With r2SCAN, we obtain for Zr2TaSi in P42/n a modulus of rigidity of 69 GPa and a Young's modulus of elasticity of 177 GPa.
With r2SCAN, we obtain for CsIr2As2 in I4/mmm a modulus of rigidity of 41 GPa and a Young's modulus of elasticity of 99 GPa.
With r²SCAN+rVV10, we obtain for antiperovskite La3PbC a modulus of rigidity of 44 GPa and a Young's modulus of elasticity of 107 GPa.
With r²SCAN+rVV10, we obtain for La2GaO2Cl in Cmcm a modulus of rigidity of 39 GPa and a Young's modulus of elasticity of 99 GPa.
Calculations on Ti3C in P-6m2 with PBEsol yield a modulus of rigidity of 62 GPa and a Young's modulus of elasticity of 162 GPa.
With r2SCAN, we obtain for YMg2Pd3 in Cmmm a modulus of rigidity of 32 GPa and a Young's modulus of elasticity of 87 GPa.
With PBEsol, we obtain for Lu3Y3MoAs2 in P-62m a modulus of rigidity of 38 GPa and a Young's modulus of elasticity of 96 GPa.
With r2SCAN, we obtain for Cd2TaN3 in Cmc2_1 a modulus of rigidity of 41 GPa and a Young's modulus of elasticity of 110 GPa.
Calculations on SrO2 (strontium dioxide) in I4/mmm with r²SCAN+rVV10 yield a modulus of rigidity of 52 GPa and a Young's modulus of elasticity of 130 GPa.
With r2SCAN, we obtain for ZnTi6N4 in Cmcm a modulus of rigidity of 128 GPa and a Young's modulus of elasticity of 320 GPa.
With PBEsol, we obtain for TaAlGe in Cmcm a modulus of rigidity of 90 GPa and a Young's modulus of elasticity of 223 GPa.
With r2SCAN, we obtain for Na8CdSb2O10 in P-1 a modulus of rigidity of 44 GPa and a Young's modulus of elasticity of 111 GPa.
Calculations on Mg35Mn4GeO40 in Cm with r²SCAN+U yield a modulus of rigidity of 119 GPa and a Young's modulus of elasticity of 286 GPa.
Calculations on ZnGe2F6 in Pmn2_1 with r²SCAN+rVV10 yield a modulus of rigidity of 21 GPa and a Young's modulus of elasticity of 51 GPa.
Calculations on CaLaNi4 in F-43m with r2SCAN yield a modulus of rigidity of 35 GPa and a Young's modulus of elasticity of 95 GPa.
With r2SCAN, we obtain for Na4YSb3Te8 in P4332 a modulus of rigidity of 20 GPa and a Young's modulus of elasticity of 50 GPa.